| Crystal | Space group | Case | Method | Remark | Result |
|---|---|---|---|---|---|
| MgO | Fm-3m | N on O's site next to N on O's site, charge +2, D2h symmetry | PBEsol at r2SCAN's lattice | - | N-N bond distance at the defect site 1.311 Å |
| attack of HF2⁻, accompanied by NH4⁺, that cleaves the Ge–Si bond of Ge(SiH3)3-SiH3 (a molecular model of SiGe) in water | - | 3 additional explicit water molecules, 1 M preassociated etchant, direct pathway without adduct formation | r2SCAN-D4/SMD//B3LYP-D4 | this method missed its lab check; the change with temperature is unreliable; ωB97M-V's barriers for Ge and SiGe are far above those from measured etch rates | log10 of the pseudo-first-order Eyring rate constant per bond in s⁻¹ at 80 °C and 1 mol/L preassociated etchant -15.5 |